Simulation summary

LaPdCuZn (R3m), -1% biaxial strain in the (0001) plane; PET-OMat-S (machine-learned potential); E(ε) − E(0) 1.683 meV per atom; avg. in-plane stress (+ = tension) -1.366 GPa
C5H4N2O2 (P21/m), -3% uniaxial strain along [010]; rVV10; E(ε) − E(0) 0.735 meV per atom; axial stress under uniaxial loading (tensile positive) -0.862 GPa